First-principles data

1. Nb₇S₈ (11-21) surface (P3m1): r²SCAN specific surface energy 1.07 J/m^2
2. BaBiCuF7 (C2/m): r²SCAN net spin moment 0.00 μ_B/atom
3. Li₂Ni₅MnO₈ (P4₁22): r2SCANh formation enthalpy -1.73 eV/atom
4. AlMo2N5 (P-1): r²SCAN formation enthalpy -0.59 eV/atom